formula; space group; functional; remark; net spin moment [μ_B/atom]
Cd3 Zr5; P4/mmm, No. 123; r²SCAN; the magnetic order is undecided; 0.07
Cs1 H1 S1; I4/m, No. 87; r2SCAN+rVV10; -; 0.00
Hg4 S1 Te3; I-42m, No. 121; r²SCAN; -; 0.00
O1 Zr3; P6322, No. 182; r²SCAN; -; 0.00